1. HoCuS2 (space group Pnma, #62), at 300 kelvin: r²SCAN lattice thermal conductivity 2.1 W m-1 K-1, isotope-pure lattice thermal conductivity (LTC) 2.1 W m-1 K-1, lattice thermal conductivity of a polycrystal with 100 nm grains 1.5 W m-1 K-1, lattice component of thermal diffusivity 1.1 mm²/s, heat capacity at constant volume (Cv) 1.89 MJ/(m³ K), heat-capacity-weighted anharmonic phonon linewidth as a percentage of frequency 4.7
2. BaAu2O4 (space group I4_1/a, #88), mobile holes (h⁺): r²SCAN with spin–orbit coupling (remark: The holes are so heavy that they may hop rather than move in bands, which the calculation assumes) thermopower S with 1e+18 carriers/cm³ at room temperature 713 μV/K, thermopower S with 1e+19 carriers/cm³ at room temperature 516 μV/K, thermopower S with 1e+20 carriers/cm³ at room temperature 328 μV/K, thermopower S with 1e+21 carriers/cm³ at room temperature 177 μV/K